Simulation summary

| compound | symmetry | case | functional | remark | result |
|---|---|---|---|---|---|
| Ba6MoWO12 | R-3, no. 148 | - | PBEsol | - | static relative permittivity 18.3 |
| Hf3Zr3Nb2N8 | C2/m, no. 12 | - | PBEsol | doubtful: it relaxed to a cell whose proportions differ from the given one's by over 8% | electronic density of states near the Fermi level (within about 0.4 eV) 0.324 states/eV per atom |
| thortveitite-type scandium disilicate | - | Zn-on-Sc substitution, 1/6 substitution | r²SCAN | - | total spin moment ms of the cell 1 Bohr magnetons; maximum site-projected spin moment 0.158 Bohr magnetons |
| PbMgAsO4Cl | C2/c, no. 15 | - | SCAN+rVV10 | doubtful: it includes the strain energy of another functional's geometry | E_f -1.73 eV per atom |
| RbAcIn2Br6 | R3, no. 146 | Zn-on-In substitution (site 1 of 2), 1/6 substitution | B3PW91 | - | calculated E_gap (HOMO-LUMO) 1.520 eV; total spin moment ms of the cell 1 Bohr magnetons; maximum site-projected spin moment 0.361 Bohr magnetons |
| Zr2Ir3In2 | R-3m, no. 166 | neutral Ir vacancy (11-fold site), 28-atom host supercell, chemical potentials taken from the elemental phases | LDA | doubtful: it includes the strain energy of another functional's geometry | defect formation energy 2.20 eV |
| Sc3Ir2Co | P-3m1 | (10-10) surface, 11.6 Å film | PBEsol | - | electronic density of states near the Fermi level (within about 0.2 eV) 0.591 states/eV per atom; spin polarisation near the Fermi level -1.57 %; maximum site-projected spin moment 0.721 Bohr magnetons |
| Ga2Se2Te | I4_1md, no. 109 | Bi-on-Te substitution, 1/6 substitution | SCAN+rVV10 | doubtful: it includes the strain energy of another functional's geometry | substitution energy E_sub 1.36 eV |